When the Al4TiO8 (001) surface [C2/m, No. 12] (O termination above Al, from the bulk band edges) is calculated with DFT-r2SCAN, the ionization potential (IP) is 8.69 eV.
We ran DFT-r2SCAN on the hP12-WB2 (10-10) surface [P63/mmc, No. 194] (2 B termination above W2B3) and found that its WF is 5.08 eV.
We ran DFT-r2SCAN on Cu2IrO5 [C2/c, No. 15] and found that its ΔH_f is -0.69 eV per atom.
When Ga on Si's site next to S on O's site in alpha-quartz SiO2 [P3221] is calculated with DFT-HSE06, the binding energy E_b (energy released on pairing) for Fermi level in the middle of the gap is 0.72 eV, the binding energy E_b (energy released on pairing) for Fermi level at the conduction band minimum is 0.72 eV and the binding energy E_b (energy released on pairing) for neutral pair from neutral constituents is 2.20 eV.